TlTmS2 in R-3m, hole carriers by r2SCAN with spin–orbit coupling => S (900 K, doping 1e+18 cm⁻³) 529 μV K⁻¹, S (900 K, doping 1e+19 cm⁻³) 333 μV K⁻¹, S (900 K, doping 1e+20 cm⁻³) 155 μV K⁻¹
ordered Hg0.5Zn0.5S in Pmc2_1 by r²SCAN => stiffness matrix element C44 20.0 GPa, stiffness matrix element C55 19.3 GPa, stiffness matrix element C66 20.1 GPa
Cs2LiY(BH4)6 in Fm-3, conduction electrons by HSE06 with spin–orbit coupling => maximum PF/τ at 300 K 24 ×10¹⁰ W/(m K² s), maximum PF/τ at 600 K 42 ×10¹⁰ W/(m K² s), maximum PF/τ at 900 K 49 ×10¹⁰ W/(m K² s)
6H-perovskite Ba3MgSb2O9, conduction electrons by r2SCAN with spin–orbit coupling => S (900 K, doping 1e+18 cm⁻³) -526 μV K⁻¹, S (900 K, doping 1e+19 cm⁻³) -329 μV K⁻¹, S (900 K, doping 1e+20 cm⁻³) -148 μV K⁻¹
CdZn2S3 in Cc by r²SCAN => cV(298 K) 0.402 J/(g K)
SrP3 in C2/m, at 600 K by r²SCAN => lattice thermal conductivity 1.4 W/mK, monoisotopic lattice thermal conductivity 1.4 W/mK, lattice thermal conductivity of a polycrystal with 100 nm grains 1.1 W/mK, phononic thermal diffusivity 0.79 mm²/s, isochoric volumetric heat capacity 1.78 MJ/(m³ K), anharmonic linewidth/frequency (heat-capacity-weighted, %) 3.3
skutterudite rhodium triarsenide, conduction electrons by r2SCAN with spin–orbit coupling (remark: The undoped crystal's own electrons and holes change the coefficient by 10 μV/K or more up to 10²⁰ per cm³ at 300 K, up to 10²⁰ at 600 K and up to 10²⁰ at 900 K, and the second set's often at heavier doping and lower temperature too. Those values, of which some even have their sign reversed, hang on the gap, and on giving electrons and holes the same relaxation time. r2SCAN can close a real gap. HSE06 gives these bands a gap of 0.04 eV) => S (600 K, doping 1e+18 cm⁻³) 28 μV K⁻¹, S (600 K, doping 1e+19 cm⁻³) -2 μV K⁻¹, S (600 K, doping 1e+20 cm⁻³) -190 μV K⁻¹, S (600 K, doping 1e+21 cm⁻³) -126 μV K⁻¹
CaTaIr2Al in I-4m2 by PBEsol with spin–orbit coupling => Drude plasma frequency 3.3 eV, rms electron speed at EF 0.37 ×10⁶ m/s, total DOS at the Fermi level (both spins) 0.57 per eV per atom, EPC constant λ 0.36, transport EPC parameter 0.38, phonon energy ħω where cumulative λtr(ω) reaches λtr/2 12 meV
tantalum(IV) oxide in I4_1/a, conduction electrons by HSE06 with spin–orbit coupling => S (300 K, doping 1e+18 cm⁻³) -495 μV K⁻¹, S (300 K, doping 1e+19 cm⁻³) -301 μV K⁻¹, S (300 K, doping 1e+20 cm⁻³) -138 μV K⁻¹, S (300 K, doping 1e+21 cm⁻³) -50 μV K⁻¹
RbC2O2 in C2/m by r²SCAN => ε_inf 2.60, ionic contribution to the dielectric constant 2.90, real part of the refractive index 1.61, linear birefringence 0.299, normal-incidence reflectance below the band gap 0.055, electronic polarizability volume 6.79 Å³ per formula unit
K3Cu(CN)4 in R3c by r²SCAN => maximum longitudinal piezoelectric modulus e 0.25 C/m², largest longitudinal piezoelectric modulus d 14.6 pC/N, max. shear d coefficient 27.4 pC/N, maximum longitudinal piezoelectric voltage coefficient 282 mV m/N, largest squared electromechanical coupling coefficient for thickness vibration 3.8 %, highest electromechanical coupling k² in the thickness-shear mode 10.2 %
Mg6PdO8 in Fm-3m by HSE06 => ε_inf 3.52, real part of the refractive index 1.87, linear birefringence 0.000, normal-incidence reflectance below the band gap 0.093, electronic polarizability volume 16.3 Å³ per formula unit